{"formula": "BaAu3Si", "sg": "R3m", "xc": "AM05", "volume [Å³/atom]": 22.7}
{"formula": "Sc5Al3N8", "sg": "Pmmm, No. 47", "xc": "OFR2", "volume [Å³/atom]": 10.3}
{"formula": "Hf2Ti2Se5S3", "sg": "P1", "xc": "HISS", "electron effective mass [m_e]": 0.58}
{"formula": "In3GaP2As2", "sg": "Amm2, No. 38", "case": "+2.25% shear deformation between [100] and [010]", "xc": "GGA-PBEsol", "lowest optical phonon at the zone centre (negative if imaginary) [cm⁻¹]": 43.53}
{"formula": "PdNiCu4", "sg": "P4/mmm, No. 123", "xc": "SevenNet-l3i5 (machine-learned potential)", "remark": "without LO-TO splitting", "highest zone-center phonon [cm-1]": 264}
{"formula": "AgIn3Sb2Te2", "sg": "P-4m2, No. 115", "xc": "BLYP", "formation energy [eV/atom]": -0.30}
{"formula": "Hf3Ti3Mo2WCu3", "sg": "Imm2", "xc": "HSE", "volume [Å³/atom]": 16.3}
{"formula": "CdMg7O8", "sg": "P3m1", "xc": "r²SCAN", "lowest optical phonon at the zone centre (negative if imaginary) [cm⁻¹]": 101.7, "mean electronic relative permittivity": 3.047, "long-wavelength refractive index (mean over directions)": 1.746, "birefringence (extraordinary less ordinary index)": 0.028}
{"formula": "Sc2CuZn3", "sg": "R-3m, No. 166", "xc": "PET-OMat-S (machine-learned potential)", "shear modulus (Hill average) [GPa]": 42.30, "Young's modulus (Hill average) [GPa]": 108.7, "elastic constant C11 [GPa]": 139.7, "elastic constant C12 [GPa]": 59.65, "elastic constant C13 [GPa]": 50.40, "elastic constant C33 [GPa]": 155.6}
{"formula": "InAl5AsSb5", "sg": "P3m1", "case": "at 6 GPa", "xc": "r²SCAN", "volume [Å³/atom]": 26.8}
{"formula": "LaAuSn", "sg": "P63mc, No. 186", "case": "under biaxial strain of +2% in the (0001) plane", "xc": "r²SCAN", "calculated band gap [eV]": 0.00}
{"formula": "TaMo4", "sg": "R-3m, No. 166", "xc": "GGA-PBEsol", "lowest optical phonon at the zone centre (negative if imaginary) [cm⁻¹]": 179.4}
{"formula": "LiFeF4", "sg": "Cmmm", "case": "-0.8% uniaxial strain along [100]", "xc": "HSE", "volume [Å³/atom]": 11.0}
{"formula": "Lu2PdAg", "sg": "P4/mmm", "xc": "r²SCAN", "elastic constant C33 [GPa]": 121.7, "elastic constant C44 [GPa]": 38.80, "Poisson's ratio (Hill average)": 0.329, "longitudinal speed of sound in a polycrystal [km/s]": 3.550, "transverse speed of sound in a polycrystal [km/s]": 1.794, "elastic Debye temperature [K]": 216.9}
{"formula": "TiAl2", "sg": "P63/mmc", "case": "on the lattice of ScAl2", "xc": "r²SCAN", "mean distance to the nearest neighbour [Å]": 2.785, "mean distance from the Ti site to its 16 nearest neighbours [Å]": 3.163}
{"formula": "Ag2Cu2TiS4", "sg": "I-42m, No. 121", "xc": "MS-PBEl", "remark": "doubtful", "electron effective mass [m_e]": 1.14}
{"formula": "Sc2SbBi", "sg": "P63/mmc, No. 194", "case": "at 2 GPa", "xc": "PET-OMat-S (machine-learned potential)", "remark": "without LO-TO splitting", "highest zone-center phonon [cm-1]": 244}
{"formula": "Ba2BiNbO6", "sg": "C2/m, No. 12", "xc": "GGA-PBEsol", "shear modulus (Hill average) [GPa]": 43.65, "Young's modulus (Hill average) [GPa]": 118.0, "Poisson's ratio (Hill average)": 0.352, "longitudinal speed of sound in a polycrystal [km/s]": 5.147, "transverse speed of sound in a polycrystal [km/s]": 2.460}
{"formula": "Mg3Sb2O8", "sg": "R-3m, No. 166", "xc": "GGA-PBEsol", "shear modulus (Hill average) [GPa]": 51.68, "Young's modulus (Hill average) [GPa]": 134.8, "elastic constant C11 [GPa]": 193.7, "elastic constant C12 [GPa]": 69.29, "elastic constant C13 [GPa]": 73.89}
{"formula": "Sr2NaLaIr", "sg": "P4/mmm", "case": "on the lattice of Sr2CaLaIr", "xc": "HSE", "calculated band gap [eV]": 0.00}
{"formula": "YSH", "sg": "P63/mmc, No. 194", "xc": "r²SCAN", "formation energy [eV/atom]": -1.78}
{"formula": "SnS2", "sg": "Fd-3m, No. 227", "case": "uniaxial strain ∥ [001]: -3.6%, transverse dimensions constant", "experiment": "unstrained SnS2 (CdI2 type, P-3m1): smallest direct gap = 2.88 eV (single crystal, forbidden direct transitions, optical absorption)", "xc": "RS-DDH", "calculated smallest direct gap [eV]": 2.179}
{"formula": "Be2ZnCdS4", "sg": "Pc, No. 7", "xc": "HSE", "mean distance from the S site to its 4 nearest neighbours [Å]": 2.280}
{"formula": "MnIn", "sg": "Pm-3m, No. 221", "xc": "WC", "remark": "not the ground state", "density of states within about 0.4 eV of the Fermi level [states/eV per atom]": 1.161, "largest spin moment on one atom [μB]": 3.174}